First-principles data

crystal  space group  case  method  remark  result  experiment
gallium aluminum antimonide GaAl4Sb5  Imm2  -  AM05  doubtful: it includes the strain energy of another functional's geometry  formation energy -0.11 eV/atom  -
cubic O3SrTi  Pm-3m  neutral oxygen vacancy (VO), 40-atom cell  DFT (PBE)  doubtful  net spin moment of the cell 0.000 μB  -
indium aluminum gallium oxide InAl2GaO6  R3  -  PBE+D3  -  mean electron effective mass 0.29 m_e  -
cubic ITl(1 1 0) surface  -  8.9 Å film  DFT (r2SCAN)  -  computed smallest direct gap 2.382 eV  bulk ITl (Cmcm): band gap 2.79 eV
Al2AsGa3Sb4  Cm  -  PET-OMAD-S (machine-learned potential)  -  formation energy -0.15 eV/atom  -
SrCaSbI  P4/mmm  (110) surface, 13.2 Å film  DFT (PBEsol)  -  ionization energy 3.56 eV  -
As3In4Sb  P-43m  cadmium replacing indium (CdIn), 6.25% Cd  DFT (PBEsol)  -  lattice constant a 6.196 Å; mean distance from the doped site to its 4 nearest neighbours 2.664 Å; change in volume per atom -0.309 %  -
Pt4S7Se  P3m1  two-dimensional structure, 1 layer  r²SCAN+D3(BJ)  -  mean distance to the nearest neighbour 2.393 Å; height between the outermost atoms 2.678 Å; lattice constant a 7.088 Å  -